Computed values

* Mg5O4Te [P4/nmm]: r2SCAN+rVV10 cell volume per atom 13.5 Å³ per atom
* O3-NaCrO2 [R-3m], double counting: following, kelvin: 600: PBEsol+DMFT at 600 K proportion of states on the magnetic ions at the poorer edge of the DMFT band gap, defined as 0 if the gap is absent or set by a broad band 80 %
* VMn2O4 [P-1]: DFT (r2SCAN) magnetic moment per atom 0.43 Bohr magnetons per atom
* MgZn2-type Os2Yb: DFT (r2SCAN) magnetic moment per atom 0.14 Bohr magnetons per atom
* CrCu2KCl6 [R-3]: DFT (PBE) calculated minimum vertical gap between the valence and conduction bands 1.05 eV
* SbBO3 [R3c]: r2SCAN+D4 cell volume per atom 12.9 Å³ per atom
* half-Heusler CdLiAs, NM calculation: DFT (r2SCAN) calculated minimum vertical gap between the valence and conduction bands 0.44 eV
* Eu2Sr2P2O [I4/mmm]: r2SCAN+U energy of the trivalent state relative to the divalent state 1.15 eV per ion, volume reduction of the trivalent state relative to the divalent state 5.6 %
* Cu3TlS2 [P-3m1]: DD-r2SCANH with spin-orbit coupling calculated E_gap 1.96 eV
* MoVLiCl6 [P312]: r2SCAN+U+rVV10 ρ_calc 3.00 g/cm^3
* Tc2V3F15 [P1]: r2SCAN+U cell volume per atom 15.3 Å³ per atom
* YCI [C2/m]: DFT (PBE) magnetic moment per atom 0.00 Bohr magnetons per atom